Computed values

a cotunnite HfO2(010) slab (Pnma) (slab thickness = 8.2 Å) was studied in r2SCAN+rVV10, where its calculated lowest direct band-gap energy E_dir equals 4.440 eV. In experiments on bulk HfO2 (phase not stated), the smallest direct gap is 5.9 eV.
a RbHgBr3(001) slab (C2/m) (slab thickness = 10.2 Å) was studied in LDA, where its calculated lowest direct band-gap energy E_dir equals 2.677 eV.
Within OFR2, Ag2GeSTe2 (Cmc21) (remark: doubtful: the gap is so narrow that the bands may be crossed or inverted) is found to have a calculated lowest direct band-gap energy E_dir of 0.313 eV.
a ZnBi2F8(010) slab (C2/m) (slab thickness = 7.3 Å) was studied in HISS, where its calculated lowest direct band-gap energy E_dir equals 6.545 eV.
a Cu2HgGeS3Te(010) slab (Cm) (slab thickness = 7.9 Å) was studied in HSE, where its calculated lowest direct band-gap energy E_dir equals 2.115 eV.
A sheet of MoO2Cl2 (Pmc21) (1 layer) was studied in HISS+SOC, where its calculated lowest direct band-gap energy E_dir equals 3.779 eV.
A 2D sheet of InSiTe3 (C2/m) (1 monolayer) was studied in HSE06+D3, where its calculated lowest direct band-gap energy E_dir equals 1.537 eV.
The (100) surface of Fr4OCl2 (I4/mmm) (5.8 Å film) was studied in HSE, where its calculated lowest direct band-gap energy E_dir equals 1.815 eV.
Within HSE12s+SOC, the (110) surface of Rb2HgO2 (I4/mmm) (8.7 Å film) is found to have a calculated lowest direct band-gap energy E_dir of 3.678 eV.
Within HSE, a CsZnInP2(100) slab (C2/m) (slab thickness = 13.3 Å) is found to have a calculated lowest direct band-gap energy E_dir of 1.433 eV.
Within HSEsol, a sheet of P2WO8 (P-3m1) (1 layer) is found to have a calculated lowest direct band-gap energy E_dir of 2.876 eV.
Within rVV10, a 2D sheet of TiS2I2 (C2/m) (2L) is found to have a calculated lowest direct band-gap energy E_dir of 0.771 eV.
Within sX-LDA, a Sc2Ga3AlN6(010) slab (Cmmm) (slab thickness = 19.2 Å) is found to have a calculated lowest direct band-gap energy E_dir of 1.274 eV.
Within HISS+SOC, a Na2SrO2(11-20) slab (P-3m1) (slab thickness = 7.5 Å) is found to have a calculated lowest direct band-gap energy E_dir of 3.626 eV.
The (110) surface of wolframite-type ScTaO4 (P2/c) (3.7 Å film) was studied in HSE, where its calculated lowest direct band-gap energy E_dir equals 5.409 eV.
a SrAgBi(11-20) slab (P63mc) (slab thickness = 9.8 Å) was studied in HSE, where its calculated lowest direct band-gap energy E_dir equals 0.403 eV.
Within HSE, a KAlTi2O6(010) slab (C2/c) (slab thickness = 11.4 Å) is found to have a calculated lowest direct band-gap energy E_dir of 4.223 eV.
Within HISS, SrYAgSTe2 (Cmcm) is found to have a calculated lowest direct band-gap energy E_dir of 2.408 eV and a reciprocal of the direction-averaged inverse hole effective mass of 0.400 m0.
Within HSE, a SrCuInSe3(001) slab (P21/m) (slab thickness = 17.0 Å) is found to have a calculated lowest direct band-gap energy E_dir of 1.001 eV.
The (010) surface of B4P2AsSb (Cm) (8.4 Å film) was studied in GGA-PBEsol, where its calculated lowest direct band-gap energy E_dir equals 0.454 eV.
The (110) surface of AuGeP2 (I-42d) (7.8 Å film) was studied in HSE, where its calculated lowest direct band-gap energy E_dir equals 0.499 eV.
Within HSE, a CdHfF6(001) slab (Fm-3m) (slab thickness = 12.6 Å) is found to have a calculated lowest direct band-gap energy E_dir of 7.421 eV.
The (010) surface of Cs2Cd2SPo2 (C2/m) (7.1 Å film) was studied in HSE, where its calculated lowest direct band-gap energy E_dir equals 2.089 eV.
Within HSE, a Ca3TaN3(001) slab (Cmcm) (slab thickness = 7.6 Å) is found to have a calculated lowest direct band-gap energy E_dir of 0.513 eV.
an AgAlS2(10-10) slab (R-3m) (slab thickness = 10.1 Å) was studied in r²SCAN (remark: doubtful: the gap is so narrow that the bands may be crossed or inverted), where its calculated lowest direct band-gap energy E_dir equals 0.092 eV. Measurements on bulk AgAlS2 (chalcopyrite, I-42d) find a band gap of 3.13 eV.
A 2D sheet of SbS2 (C2/m) (2L) was studied in LDA, where its calculated lowest direct band-gap energy E_dir equals 1.183 eV.
a CsK4H5(010) slab (C2/m) (slab thickness = 8.1 Å) was studied in GGA-PBEsol, where its calculated lowest direct band-gap energy E_dir equals 2.470 eV.
Within HSE, a WTiO4(001) slab (P21) (slab thickness = 15.2 Å) is found to have a calculated lowest direct band-gap energy E_dir of 0.724 eV.
A (10-10) film of GaF3 (about 7 Å thick, with Br for the outermost F) was studied in HSE, where its calculated lowest direct band-gap energy E_dir equals 5.137 eV.
Within r²SCAN, the (10-11) surface of Cs2Sb2Al2O7 (P-3m1) (8.7 Å film) is found to have a calculated lowest direct band-gap energy E_dir of 2.299 eV.
Within rev-vdW-DF2, the (010) surface of Hg2Zn3Se4Te (R3m) (8.4 Å film) is found to have a calculated lowest direct band-gap energy E_dir of 0.985 eV.
Within HSEsol, InGaSb2 (Pmn21) is found to have a calculated lowest direct band-gap energy E_dir of 0.322 eV. In the lab, Ga0.5In0.5Sb (alloy, F-43m) shows a band gap of 0.43 eV.